First-principles data

sinoite (disilicon dinitride oxide) by r²SCAN => bulk modulus 95 GPa